Simulation summary

Q: What does r²SCAN give for Cl substituting for Al at the Σ3 (112)[1-10] symmetric tilt grain boundary in IrAl with the CsCl structure (solute at the Al site with the most free volume, 1 atom per 0.88 nm²) (remark: not checked against measurements)?
A: The bulk-to-segregation-site energy difference for the solute, substitutional in bulk IrAl as reference (negative = exothermic segregation) is -0.64 eV.